We ran DFT-PBEsol on GaAlSe3 (Cm) and found that its average distance from the Se site to its first coordination shell is 2.523 Å. We ran DFT (r2SCAN) on TaWMo2 (P2/m) and found that its computed E_gap is 0.00 eV. We ran DFT (r2SCAN) on monoclinic PdNiGeSi (#6) and found that its shortest Pd–neighbor distance in the first coordination shell is 2.382 Å and its distance from Pd to its farthest first-shell neighbor is 2.958 Å. When HfZrGe2O8 (Amm2) is calculated with DFT-PBEsol, the atomic volume is 10.5 Å³/atom. We ran rSCAN on hexagonal diamond Si (P63/mmc) (+2.4% uniaxial strain along [0001], other dimensions held) and found that its CBM effective mass is 0.27 m0. Measurements on unstrained Si (phase not stated) find an electron mass of 0.19 m_e (lowest value of the anisotropic mass). When monoclinic ordered W₀.₂₅Mo₀.₇₅ (#10) is calculated with DFT-PBE, the electronic DOS in a window of about ±0.2 eV centered on the Fermi energy is 0.579 states/eV per atom. When trigonal In₃As₂Sb (#156) is calculated with PBE+D2, the computed E_gap is 0.00 eV. When orthorhombic In₂GaNAs₂ (#44) is calculated with revPBE, the formation energy from the elements is -0.05 eV atom⁻¹.